Computed values

CaUSi4 (space group I-4m2), 1:1 superlattice by r²SCAN (remark: doubtful: it relaxed to a cell whose proportions differ from the given one's by over 8%) → net magnetic moment 0.49 μB/atom